DFT results

## TaVO5 (P4/n)
DD-r2SCANH with spin-orbit coupling results
smallest vertical gap relative to the band gap Eg, both from DD-r2SCANH: 0.12 eV

## Sr2Ru2O9 (P-1)
r²SCAN results
weighted surface energy of the Wulff shape: 0.24 J m⁻²
percentage of total facet area from the dominant form in the equilibrium morphology: 61 %
flatness of the Wulff construction: 3.48
elongation of the crystal's equilibrium form: 1.05
ECS sphericity: 0.71
formation energy ΔEf for a 5 nm crystallite: -1.583 eV atom⁻¹